Calculations on C3Ta2Ti2 in C2/m with r2SCAN yield a formation energy from the elements of -0.86 eV atom⁻¹. Calculations on Al9HO26Te4 in Cm with r2SCAN yield a total magnetic moment per atom of 0.00 μ_B/atom. Calculations on Al6Mg4O12S in I-43m with HSE06 yield a theoretical smallest direct gap of 5.52 eV. Calculations on Be4S5Zn in Cmc21 with r2SCAN yield a total magnetic moment per atom of 0.00 μ_B/atom. Calculations on BaB2S in P4/nmm with r2SCAN+rVV10 yield an area-weighted mean surface energy from the Wulff construction of 0.62 J m-2, an area fraction of the dominant facet family in the Wulff shape of 65 %, a Wulff shape flatness of 3.61, a crystal elongation from the Wulff construction of 1, a sphericity of the Wulff shape of 0.69 and an energy of formation for a particle 5 nanometres in size of -1.114 eV atom⁻¹. Calculations on Ac8Mg7Ir4 in P-3 with r2SCAN+rVV10 yield a density of 7.34 g/cm3, an energy relative to competing phases of 79 meV atom⁻¹, a cohesive energy E_c of 4.22 eV atom⁻¹ and a DOS at E_F of 0.55 per eV per atom. With r2SCAN+rVV10, we obtain for I2Mg2SnTe2 in R-3m a theoretical smallest direct gap of 1.82 eV. With r2SCAN+rVV10, we obtain for a neutral vacancy on the Ge sublattice in GeScTe3 in P-31m (in the germanium-rich limit) a defect formation enthalpy ΔH_f of 1.67 eV.